Formula & System & Theory & Remark & Arrhenius activation energy of molecular desorption (250 °C) [eV] & Log10 of the rate constant of molecular desorption in s⁻¹ (150 °C) & Log10 of the rate constant of molecular desorption in s⁻¹ (250 °C) & Log10 of the rate constant of molecular desorption in s⁻¹ (350 °C) \\
\hline
a-SiO2 with an OH site density of 4.1 sites/nm² & bis(ethylcyclopentadienyl)ruthenium adsorbed on a full inhibitor layer of (3-aminopropyl)triethoxysilane (bound by APTES + H* → SiC7H18NO2* + C2H6O; 1.4 per nm²), less one molecule per cell,, 1.45 nm² surface unit cell & transition-state theory on ωB97M-V//r2SCAN+rVV10 & not checked against measurements; one patch of a glass that a learned potential made; the slab has a lower form; with estimated vibrations & 1.19 & 4.1 & 6.8 & 8.6 \\